First-principles data

With r²SCAN, we obtain for Mg3SSeTe in Cm an E_f of -1.37 eV atom⁻¹.
Calculations on Ti₂CSb in P6₃/mmc with mBEEF yield an E_f of -0.77 eV atom⁻¹.
Calculations on PtCu₂Al₃ in Cmmm with SCAN (remark: doubtful: it includes the strain energy of another functional's geometry) yield an E_f of -0.64 eV atom⁻¹.
Calculations on La₂CoGa in R3m with PBEsol yield an E_f of -0.30 eV atom⁻¹.
With PBEsol, we obtain for YIn4N5 in I-4m2 an E_f of -0.28 eV atom⁻¹.
Calculations on Cr₂Ni₃Pt₃ in Fmmm with rev-vdW-DF2 (remark: doubtful: it includes the strain energy of another functional's geometry) yield an E_f of -0.14 eV atom⁻¹.
Calculations on Sr₂CaPt₃Si₆ in C2/m with r²SCAN yield an E_f of -0.77 eV atom⁻¹.
With GAM, we obtain for AuC₄N₃ in Ima2 (remark: doubtful: it includes the strain energy of another functional's geometry) an E_f of 0.49 eV atom⁻¹.